Ge<sub>3</sub>SiO<sub>8</sub> [Cmmm]
functional: r2SCAN+rVV10
formation energy: -2.2 eV per atom